First-principles data

* Cu15Al4Sn (P4/m): r2SCAN, from the Fermi surface average plasma frequency ω_p 7.23 eV
* Ho2NiIn (P4/mmm): r2SCAN, from the Fermi surface average plasma frequency ω_p 4.94 eV
* MnNi4Ga3 (R-3m): r2SCAN, from the Fermi surface average plasma frequency ω_p 5.20 eV
* NdCo9Si4 (I4/mcm, #140): r2SCAN, from the Fermi surface average plasma frequency ω_p 2.29 eV
* HfCuGe (Pnma, #62): r2SCAN, from the Fermi surface average plasma frequency ω_p 3.28 eV
* YIr3 (R-3m): r2SCAN, from the Fermi surface average plasma frequency ω_p 3.12 eV
* Rh2AlGe2 (P-3m1, #164): r2SCAN, from the Fermi surface average plasma frequency ω_p 4.61 eV
* ErNiAl (P-62m, #189): r2SCAN, from the Fermi surface average plasma frequency ω_p 4.17 eV
* Ni2ZrGe (P63/mmc, #194): r2SCAN, from the Fermi surface average plasma frequency ω_p 3.59 eV
* Hf2PdAl3 (P63/mmc, #194): r2SCAN, from the Fermi surface average plasma frequency ω_p 3.53 eV
* HoFeCo (Imma, #74): r2SCAN, from the Fermi surface average plasma frequency ω_p 3.54 eV
* LiSb2Te4 (R-3m, #166): r2SCAN+D4, from the Fermi surface average plasma frequency ω_p 2.99 eV
* ScAl3 (R-3m, #166): r2SCAN, from the Fermi surface average plasma frequency ω_p 4.14 eV
* TiRh3 (Pm-3m, #221): r2SCAN, from the Fermi surface average plasma frequency ω_p 6.09 eV
* Ir3Ge2 (Cmcm): r2SCAN, from the Fermi surface average plasma frequency ω_p 3.64 eV